Simulation summary

Calculations on the (010) NaLiGa8 surface (space group C2/m) (6.3 Å film) with PBEsol yield a surface energy γ of 0.72 J m-2.
Calculations on the (10-10) beta-Sn3N4 surface (space group P6_3/m) (7.6 Å film) with LDA (remark: doubtful: it includes the strain energy of another functional's geometry) yield a surface energy γ of 1.45 J m-2.
Calculations on the (11-20) surface of WSiC2 (space group P3m1) (6.2 Å film) with r2SCAN (remark: doubtful: it includes the strain energy of another functional's geometry) yield a surface energy γ of 2.09 J m-2.
With r2SCAN, we obtain for the (0001) alpha-quartz GeO2 surface (space group P3_121) (13.4 Å film) (remark: doubtful: it includes the strain energy of another functional's geometry) a surface energy γ of 0.61 J m-2.